DFT results

- Bi3 In2 [I-43d]: r2SCAN density 8.72 g/cc, E_compound − E_competing phases 236 meV atom⁻¹, E_coh 2.16 eV per atom, total DOS at the Fermi energy 0.63 per eV per atom
- Ca1 O4 S1 [P21/c]: r²SCAN+rVV10 density 2.86 g/cc, E_compound − E_competing phases 32 meV atom⁻¹, E_coh 5.19 eV per atom; vs measured: Ca1 O4 S1 (Cmcm): density = 2.96 g/cm³ (anhydrous), cohesive energy = 2887.8 kJ/mol (298.15 K, enthalpy of atomisation at 298 K)